DFT results

* NiGe (I4/mmm): HSE06 (remark: doubtful: it includes the strain energy of another functional's geometry) heat of formation -0.21 eV per atom